DFT results

According to r2SCAN+D3(BJ), Sc3Se2O2 in C2/m has a volume of 16.3 Å³ per atom. At the PBEsol level, HfNb2Mo3 in Cmmm shows a density of states within about 0.2 eV of the Fermi level of 0.897 states/eV per atom, a shear modulus (Hill average) of 68.25 GPa, a Young's modulus (Hill average) of 184.5 GPa, a Drude plasma energy (mean over directions) of 7.424 eV, a resistivity times mean free path, ρλ (mean over directions) of 6.176 10⁻¹⁶ Ω m² and a Poisson's ratio (Hill average) of 0.352. According to PBEsol, LaY2ZrO in P4/mmm has a resistivity at 300 K of 45.3 μΩ cm. According to r2SCAN, ScYInGa in P4mm has a resistivity from phonons at 300 K (in the basal plane) of 36.62 μΩ cm, a resistivity from phonons at 300 K (along c) of 40.04 μΩ cm, an electron-phonon coupling constant λ of 0.371 and an electrons' mean free path at 300 K of 5.680 nm. According to LDA, NiAs-type ScTe (remark: without LO-TO splitting) has a highest zone-center phonon frequency of 239 cm⁻¹. According to DD-r2SCANH, KNbO3 in P4mm (under uniaxial strain of -2% in the [001] direction) has a theoretical smallest direct gap of 4.307 eV. According to HSE06, Mg4ZnS2Se3 in Imm2 (+0.75% biaxial strain in the (001) plane) has a theoretical smallest direct gap of 3.603 eV. At the PET-OMat-S (machine-learned potential) level, CrIr3 in Pm-3m (under biaxial strain of +0.75% in the (110) plane) shows an energy relative to the unstrained cell of 3.318 meV/atom and a mean in-plane stress, positive in tension of 5.021 GPa. At the rMS-RPBEl level, Mg3BN3 in P4/mmm shows a formation energy of -0.71 eV per atom. According to BLYP, AuSbF6 in R-3 has a volume of 18.7 Å³ per atom. According to PBEsol+DMFT, YCoH6 in R-3m has a largest lasting moment of a d shell in the paramagnet of 0.015 μB and a largest instantaneous moment of a d shell of 1.229 μB. According to PBEsol, Ca6ZrSe8 in Fm-3m (pressure: 2 GPa) has a static dielectric constant of 13.3. At the TASK level, Sr2Bi2O7 in Imma (under biaxial strain of +0.5% in the (010) plane) shows a theoretical smallest direct gap of 1.557 eV. At the PBEsol level, Ti3MoCu2 in P4/mmm shows an elastic constant C33 of 177.5 GPa, an elastic constant C44 of 50.55 GPa, a Drude plasma energy (mean over directions) of 4.177 eV, a Drude plasma energy (in the basal plane) of 4.414 eV, a Drude plasma energy (along c) of 3.658 eV and a resistivity times mean free path, ρλ (mean over directions) of 9.080 10⁻¹⁶ Ω m². According to PET-MAD-S 1.6 (machine-learned potential), Rb2NbSeBrCl4 in I4mm has an elastic constant C44 of 8.67 GPa, a highest zone-centre vibration of the computed cell of 346.4 cm⁻¹, an energy of mixing from Rb2NbSeCl5 and Rb2NbSeBr5 in the I4mm structure of -5.700 meV/atom, a Poisson's ratio (Hill average) of 0.297, a longitudinal speed of sound in a polycrystal of 2.619 km/s and a transverse speed of sound in a polycrystal of 1.407 km/s. According to PET-OMat-S (machine-learned potential), SrAg2AlGe in Imm2 has a lowest optical phonon at the zone centre (negative if imaginary) of 59.81 cm⁻¹. According to LDA, PtAgCu3 in R3m has a theoretical band gap of 0.00 eV. According to r2SCAN+D3(BJ), ordered TlGaS1.5Te0.5 in P3m1 (pressure: 0.5 GPa) has a volume of 26.4 Å³ per atom. According to HSE06, Cs2NiPdCoS4 in C2/m has a density of 4.376 g/cm³, a mean distance to the nearest neighbour of 2.527 Å, a lattice constant a of 6.149 Å, a lattice constant b of 15.02 Å, a lattice constant c of 5.884 Å and a β of the conventional cell of 120.3 °. At the PBEsol level, TiFeCoSi in F-43m (under biaxial strain of +0.75% in the (001) plane) shows a density of states within about 0.2 eV of the Fermi level of 0.500 states/eV per atom, a mean Fermi velocity of 2.172 10⁵ m/s, a spin polarisation near the Fermi level of 94.55 %, a largest spin moment on one atom of 0.585 μB, an energy relative to the unstrained cell of 1.194 meV/atom and a mean in-plane stress, positive in tension of 2.160 GPa. According to PBEsol, ScHfZnCd in P4mm (lattice parameters set to ScHfZnIn values) has a density of states within about 0.2 eV of the Fermi level of 0.806 states/eV per atom, a mean Fermi velocity of 3.140 10⁵ m/s, a Drude plasma energy (mean over directions) of 3.697 eV, a Drude plasma energy (in the basal plane) of 3.591 eV, a Drude plasma energy (along c) of 3.901 eV and a resistivity times mean free path, ρλ (mean over directions) of 15.21 10⁻¹⁶ Ω m². At the optB88-vdW level, RbAgPbF6 in P312 (remark: doubtful: it relaxed to a cell whose proportions differ from the given one's by over 8%) shows a volume of 20.2 Å³ per atom. According to HSE06, ordered In0.5Al0.5P0.75As0.25 in P3m1 has a theoretical band gap of 1.75 eV. At the r2SCAN level, NaAg3ZrSe4 in P-43m (+1% biaxial strain in the (111) plane) shows a lowest optical phonon at the zone centre (negative if imaginary) of 34.60 cm⁻¹, a mean electronic relative permittivity of 5.200 and a long-wavelength refractive index (mean over directions) of 2.280. At the PBEsol level, ordered In0.25Ga0.5Al0.25P in P-4m2 (under biaxial strain of +1% in the (001) plane) shows an energy relative to the unstrained cell of 1.446 meV/atom and a mean in-plane stress, positive in tension of 1.175 GPa. At the HSE06 level, SrAl2C2 in P-3m1 (-0.5% biaxial strain in the (0001) plane) shows a theoretical band gap of 1.12 eV. According to r2SCAN, LiMgAlO3 in Imm2 has a theoretical smallest direct gap of 6.189 eV. According to HSE06, ordered Rb0.5Cs0.5ZnAs in P-3m1 (remark: without LO-TO splitting) has a highest zone-center phonon frequency of 229 cm⁻¹. According to MACE-MPA-0 (machine-learned potential), ordered YSi0.75Ge0.25 in Cm has a lowest optical phonon at the zone centre (negative if imaginary) of 105.1 cm⁻¹. At the r2SCAN level, Al5P2As2N in R3m (remark: without LO-TO splitting) shows a highest zone-center phonon frequency of 705 cm⁻¹. At the r2SCAN level, Sc3PdAl3Si2 in P-62m shows a density of states within about 0.2 eV of the Fermi level of 0.379 states/eV per atom. At the LDA level, Hf2MnRu in Fm-3m shows a volume of 15.4 Å³ per atom.